Calculated properties

formula	symmetry	system	measured	functional	result
Ca2Nb2O7	Fd-3m	-	Ca2Nb2O7 (phase not stated): band gap = 4.3 eV (powder)	hybrid DFT (HSE06)	theoretical minimum direct band gap 2.92 eV; theoretical Eg^SOC 2.91 eV
InTe2Se	P2_1/m, monoclinic	-	-	rev-vdW-DF2	mean atomic volume 29.8 Å³/atom
titanium triselenide(102) surface	P2_1/m, monoclinic	-	-	r2SCAN+rVV10	surface formation energy 0.31 J/m2
NbVCo	Amm2	-	-	DFT (r2SCAN)	net magnetization 0.00 Bohr magnetons per atom
Zn3BeSe4(110) surface	I-42m, tetragonal	against: TiO2	-	band alignment (HSE06, as a correction to r2SCAN+rVV10)	CBO with respect to rutile TiO2 (HSE06, lowest-energy surface) 1.75 eV; hole barrier height from rutile TiO2 (HSE06) -2.01 eV; lowest energy barrier for charge injection from rutile-phase TiO2 with the HSE06 hybrid functional -2.01 eV
Sn4TeS3	Pm, monoclinic	-	-	r2SCAN+rVV10	shear modulus μ 20 GPa; E-modulus 50 GPa
La2Si3O9	P6_3/m, hexagonal	-	-	a fit to the RPA's screening (on r2SCAN's bands)	screening wavenumber 1.37 Å⁻¹
GSO (gadolinium oxyorthosilicate)	-	-	-	r2SCAN+U ΔSCF, scaled to measurement	estimated E_abs (Ce³⁺, lowest 4f→5d) 3.33 eV
CaZrGeO5	P-1	-	-	PBE0	theoretical energy band gap 6.44 eV
Ba4Mg	I4/mmm, tetragonal	-	-	DFT (r2SCAN)	mean atomic volume 57.8 Å³/atom
thorium digermanide(041) surface	Cmmm, orthorhombic	-	-	DFT (PBEsol)	electron work function 3.67 eV
Ni2HfSi	P63/mmc	-	-	DFT (PBEsol)	net magnetization 0.00 Bohr magnetons per atom